crystal; space group; system; functional; remark; result
Sn4Cu3Au; C2/m; (010) facet, film 6.4 angstroms in thickness; DFT-LDA; -; electronic density of states near the Fermi level (within about 0.2 eV) 0.524 states/eV per atom
WHfO4; P4/mmm; (101) facet, film 8.7 angstroms in thickness; DFT (PBE); -; "⟨d_NN⟩ 2.078 Å; slab thickness d between the centres of the outermost atoms 7.643 Å; minimum distance between any two atoms 1.938 Å"
Sn2ZnNa6; C2/m; (010) facet, film 11.0 angstroms in thickness; r2SCAN meta-GGA; -; E_vac − E_VBM 3.15 eV
AlScN2; P3m1; (11-20) facet, film 8.4 angstroms in thickness; DFT (PBE); -; "⟨d_NN⟩ 1.911 Å; slab thickness d between the centres of the outermost atoms 6.916 Å; minimum distance between any two atoms 1.818 Å"
Pt4Se7Te; -; Sb substituting for Se (site 6 of 7) in a sheet, 14.3% Sb; DFT (PBEsol); doubtful; E_vac − E_F 5.25 eV
InGaAsBi; R3m; -; DFT (PBEsol); -; volume per atom 30.1 Å^3/atom
Ru2TaTi; Fm-3m; (110) facet, film 8.8 angstroms in thickness; DFT (PBE); doubtful; electronic density of states near the Fermi level (within about 0.2 eV) 0.723 states/eV per atom
Co2MgS4; Fd-3m; neutral interstitial Co, 28 atoms/cell; DFT (PBEsol); doubtful: the moment doesn't fit the electron count, so bands are partly filled on this k-mesh; "total magnetic moment per cell 0.877 Bohr magnetons; maximum site-projected spin moment 0.454 Bohr magnetons"